{"compound": "HZO", "space_group": "No. 7", "system": "Mg-for-Hf substitution paired with a Sr-for-Hf substitution, polar orthorhombic phase, Hf and Zr in alternate (001) planes, charge -1, spin 1/2, about C1 symmetry, nucleus: Mg with 7 O at 1.92 to 2.31 Å, part of the defect, 2.13 Å from the atom with the most spin", "method": "HSE06", "remark": "this charge is never the stable one; the isotropic part lacks core polarization", "smallest-magnitude principal value of the ²⁵Mg hyperfine tensor [MHz]": 1.73, "intermediate-magnitude principal value of the ²⁵Mg hyperfine tensor [MHz]": 2.43, "magnesium-25 hyperfine interaction along the principal axis of strongest coupling [MHz]": 2.51}
{"compound": "rock-salt magnesium oxide", "system": "Na-for-Mg substitution, charge 0, spin 1/2, about Cs symmetry, nucleus: Mg with 6 O at 2.02 to 2.13 Å, 2.13 Å from the atom with the most spin", "method": "HSE06", "remark": "HSE06, which gave the structure, may spread the hole too far; its structure isn't quite that of the measured centre; the isotropic part lacks core polarization", "smallest-magnitude principal value of the ²⁵Mg hyperfine tensor [MHz]": 5.75, "intermediate-magnitude principal value of the ²⁵Mg hyperfine tensor [MHz]": 7.73, "magnesium-25 hyperfine interaction along the principal axis of strongest coupling [MHz]": 7.73}
{"compound": "HfO2", "space_group": "Pca21", "system": "Mg on Hf's site next to N on O's site, charge +2, spin 1/2, on the O site with 3 Hf at a mean 2.10 Å, about C1 symmetry, nucleus: Mg with 6 O at 1.93 to 2.36 Å and 1 N at 2.29 Å, part of the defect, 2.29 Å from the atom with the most spin", "method": "HSE06", "remark": "the electron may be partly the host's own; the isotropic part lacks core polarization", "smallest-magnitude principal value of the ²⁵Mg hyperfine tensor [MHz]": 1.95, "intermediate-magnitude principal value of the ²⁵Mg hyperfine tensor [MHz]": 2.02, "magnesium-25 hyperfine interaction along the principal axis of strongest coupling [MHz]": 2.53}
{"compound": "α-alumina", "space_group": "No. 167", "system": "C-for-O substitution paired with a Mg-for-Al substitution, charge -1, spin 1, about C1 symmetry, nucleus: Mg with 5 O at 1.93 to 2.17 Å and 1 C at 2.20 Å, part of the defect, 2.2 Å from the atom with the most spin", "method": "HSE06", "remark": "the isotropic part lacks core polarization", "smallest-magnitude principal value of the ²⁵Mg hyperfine tensor [MHz]": -5.12, "intermediate-magnitude principal value of the ²⁵Mg hyperfine tensor [MHz]": -5.16, "magnesium-25 hyperfine interaction along the principal axis of strongest coupling [MHz]": -9.08}
{"compound": "wurtzite aluminum nitride", "space_group": "No. 186", "system": "Ge-for-Al substitution paired with a Mg-for-Al substitution, charge -1, spin 1/2, about C1 symmetry, nucleus: Mg with 4 N at 2.02 to 2.06 Å, part of the defect, 3.24 Å from the atom with the most spin", "method": "HSE06", "remark": "this charge is never the stable one; the isotropic part lacks core polarization", "smallest-magnitude principal value of the ²⁵Mg hyperfine tensor [MHz]": 0.04, "intermediate-magnitude principal value of the ²⁵Mg hyperfine tensor [MHz]": 0.07, "magnesium-25 hyperfine interaction along the principal axis of strongest coupling [MHz]": -0.12}
{"compound": "cubic indium oxide", "system": "Mg-for-In substitution paired with a N-for-O substitution, charge +2, spin 1, on the In site with 6 O at a mean 2.19 Å, about C1 symmetry, nucleus: Mg with 5 O at 1.99 to 2.16 Å and 1 N at 2.33 Å, part of the defect, 2.33 Å from the atom with the most spin", "method": "HSE06", "remark": "the isotropic part lacks core polarization", "smallest-magnitude principal value of the ²⁵Mg hyperfine tensor [MHz]": 1.60, "intermediate-magnitude principal value of the ²⁵Mg hyperfine tensor [MHz]": 1.92, "magnesium-25 hyperfine interaction along the principal axis of strongest coupling [MHz]": 2.23}
{"compound": "c-boron nitride", "system": "Mg-for-B substitution paired with a B vacancy, charge -1, spin 1/2, about C1 symmetry, nucleus: Mg with 4 N at 1.86 to 1.97 Å, part of the defect, 2.81 Å from the atom with the most spin", "method": "HSE06", "remark": "the ground state is unsure; the isotropic part lacks core polarization", "smallest-magnitude principal value of the ²⁵Mg hyperfine tensor [MHz]": 0.12, "intermediate-magnitude principal value of the ²⁵Mg hyperfine tensor [MHz]": -0.18, "magnesium-25 hyperfine interaction along the principal axis of strongest coupling [MHz]": 0.23}